Computed values

[r2SCAN meta-GGA] Cu on the Si site at the (112)[1-10] symmetric tilt grain boundary in C11b MoSi2, substitutional at a Si site 2.8 Å from the GB plane, one solute per 0.82 nm² (remark: not checked against measurements): solute segregation energy, referenced to a substitutional site in bulk MoSi2 (negative values favour segregation) = -0.21 eV
[DFT (PBEsol)] Cl occupying Si sites at the coincidence-lattice interface of tetragonal MoSi2(110) against N-terminated TiN(111), 0.71 nm² of interface per solute atom, surface cell ratio 4:9, relative rotation 0.1°, residual TiN strain 0.9% / 0.6% (remark: not checked against measurements; an idealized interface, with no sites tried inside the TiN): impurity segregation energy at the most favourable site with respect to a substitutional lattice site in bulk MoSi2 (negative = exothermic) = -2.63 eV
[r2SCAN meta-GGA] As substituting for Si at the coincidence interface of tetragonal MoSi2(110) with β-Si3N4(0001), substituting for Si 3.4 Å from the interface plane, one solute atom per 0.53 nm², matched at 3:1 surface cells, rotated by 29.9°, Si3N4 strained by 3.1% and 2.8% (remark: not checked against measurements; an idealized interface, with no sites tried inside the Si3N4): solute segregation energy, referenced to a substitutional site in bulk MoSi2 (negative values favour segregation) = -0.56 eV
[RPBE] Mo substituting for Si at the tetragonal MoSi2(110)/N-terminated WC-type TaN(0001) coincidence interface, antisite coverage of 1 per 0.71 nm², lattice matching 4:9 (surface cells), θ = 0.1°, ε(TaN) = 2.8%, 2.5% (remark: not checked against measurements; an idealized interface, with no sites tried inside the TaN): impurity segregation energy at the most favourable site with respect to a substitutional lattice site in bulk MoSi2 (negative = exothermic) = -3.20 eV
[r2SCAN meta-GGA] Mo substituting for Si at the coincidence interface of tetragonal MoSi2(110) with N-terminated wurtzite AlN(000-1), substituting on the most open Si site, one antisite atom per 0.71 nm², matched at 4:9 surface cells, rotated by 0.1°, AlN strained by -2.8% and -3.1% (remark: not checked against measurements; an idealized interface, with no sites tried inside the AlN): solute segregation energy, referenced to a substitutional site in bulk MoSi2 (negative values favour segregation) = -3.13 eV
[r2SCAN meta-GGA] Cl substituting for Mo at the coincidence interface of tetragonal MoSi2(110) with bcc Ta(110), substituting on the most open Mo site, one solute atom per 1.06 nm², matched at 3:7 surface cells, rotated by 24.7°, Ta strained by 1.4% and -3.1% (remark: not checked against measurements; an idealized interface, with no sites tried inside the Ta; an atom of the other material was displaced; the solute relaxes over 1 Å off that site): solute segregation energy, referenced to a substitutional site in bulk MoSi2 (negative values favour segregation) = -5.03 eV